{"compound": "monoclinic Sb2PS2", "space_group": "C2/m, no. 12", "method": "HSE06+D3(BJ)", "cell volume per atom [A^3/atom]": 21.6}